Calculated properties

[binary-encounter-Bethe (BEB) theory on G0W0 levels//ωB97X-D3(BJ)] gaseous SiCpCl2, name: dichloro(cyclopentadienyl)silicon (remark: not checked against measurements): electron impact energy at maximum σ_ion = 68 eV
[binary-encounter-Bethe (BEB) theory on G0W0 levels//ωB97X-D3(BJ)] gaseous c-C3F6, name: hexafluorocyclopropane (remark: not checked against measurements): electron impact energy at maximum σ_ion = 116 eV
[binary-encounter-Bethe (BEB) theory on G0W0 levels//ωB97X-D3(BJ)] gaseous SiMe(SH), name: methyl(sulfanyl)silicon (remark: not checked against measurements): electron impact energy at maximum σ_ion = 60 eV
[binary-encounter-Bethe (BEB) theory on G0W0 levels//ωB97X-D3(BJ)] gaseous CFI3, name: fluorotriiodomethane (remark: not checked against measurements): electron impact energy at maximum σ_ion = 60 eV
[binary-encounter-Bethe (BEB) theory on G0W0 levels//ωB97X-D3(BJ)] gaseous InMe(NH2), name: amido(methyl)indium (remark: not checked against measurements): electron impact energy at maximum σ_ion = 72 eV
[binary-encounter-Bethe (BEB) theory on G0W0 levels//ωB97X-D3(BJ)] gaseous SiMe(NH2)2, name: diamido(methyl)silicon (remark: not checked against measurements): electron impact energy at maximum σ_ion = 70 eV
[binary-encounter-Bethe (BEB) theory on G0W0 levels//ωB97X-D3(BJ)] gaseous SnHI2, name: hydridodiiodotin (remark: not checked against measurements): electron impact energy at maximum σ_ion = 51 eV
[binary-encounter-Bethe (BEB) theory on G0W0 levels//ωB97X-D3(BJ)] gaseous Ge(OMe)2, name: dimethoxogermanium (remark: not checked against measurements): electron impact energy at maximum σ_ion = 77 eV
[binary-encounter-Bethe (BEB) theory on G0W0 levels//ωB97X-D3(BJ)] gaseous SiBr(OMe), name: bromo(methoxo)silicon (remark: not checked against measurements): electron impact energy at maximum σ_ion = 67 eV
[binary-encounter-Bethe (BEB) theory on G0W0 levels//ωB97X-D3(BJ)] gaseous AlMe2(OSiH3), name: dimethyl(siloxo)aluminium (remark: not checked against measurements): electron impact energy at maximum σ_ion = 70 eV
[binary-encounter-Bethe (BEB) theory on G0W0 levels//ωB97X-D3(BJ)] gaseous GeH2I, name: iodogermyl radical (remark: not checked against measurements): electron impact energy at maximum σ_ion = 52 eV
[binary-encounter-Bethe (BEB) theory on G0W0 levels//ωB97X-D3(BJ)] gaseous Se(NH2)(NEtMe), name: amido(ethylmethylamido)selenium (remark: not checked against measurements): electron impact energy at maximum σ_ion = 70 eV
[binary-encounter-Bethe (BEB) theory on G0W0 levels//ωB97X-D3(BJ)] gaseous Cp, name: cyclopentadienyl radical (remark: not checked against measurements): electron impact energy at maximum σ_ion = 72 eV
[binary-encounter-Bethe (BEB) theory on G0W0 levels//ωB97X-D3(BJ)] gaseous AlMe(PH3), name: methyl(phosphine)aluminium (remark: not checked against measurements): electron impact energy at maximum σ_ion = 55 eV
[binary-encounter-Bethe (BEB) theory on G0W0 levels//ωB97X-D3(BJ)] gaseous PH2Cl, name: chlorophosphine (remark: not checked against measurements): electron impact energy at maximum σ_ion = 64 eV
[binary-encounter-Bethe (BEB) theory on G0W0 levels//ωB97X-D3(BJ)] gaseous BMeBr2, name: dibromo(methyl)borane (remark: not checked against measurements): electron impact energy at maximum σ_ion = 64 eV